Simulation summary

chalcopyrite lithium aluminum telluride; perturbation theory (r2SCAN); high-frequency dielectric constant used as input to AMSET 5.6
RbLaS4 in P4/nbm, temperature: 900, bands: hse06, carriers: holes, doping: 19; perturbation theory (r2SCAN); high-frequency dielectric constant used as input to AMSET 5.0
CuLaTeS in No. 14; perturbation theory (r2SCAN); high-frequency dielectric constant used as input to AMSET 10.8
ordered Cd0.8Zn0.2Se in No. 160; perturbation theory (r2SCAN); high-frequency dielectric constant used as input to AMSET 6.6
SnGe4Te4Se in No. 160, temperature: 600, bands: hse06, carriers: holes, doping: 19; perturbation theory (r2SCAN); high-frequency dielectric constant used as input to AMSET 34.2
CdBe2Se3 in Cmc21, temperature: 600, bands: hse06, carriers: holes, doping: 19; perturbation theory (r2SCAN); high-frequency dielectric constant used as input to AMSET 6.0
AgCd2GaS4 in Pmn21; perturbation theory (r2SCAN); high-frequency dielectric constant used as input to AMSET 5.7
InAgTeSe in No. 9; perturbation theory (r2SCAN); high-frequency dielectric constant used as input to AMSET 9.2
orthorhombic germanium telluride; perturbation theory (r2SCAN); high-frequency dielectric constant used as input to AMSET 17.8
Zn4CsP3 in No. 123; perturbation theory (r2SCAN); high-frequency dielectric constant used as input to AMSET 8.7
cubic antiperovskite Ca3SbN; perturbation theory (r2SCAN); high-frequency dielectric constant used as input to AMSET 8.6
ZnLi2GeTe4 in No. 82; perturbation theory (r2SCAN); high-frequency dielectric constant used as input to AMSET 7.0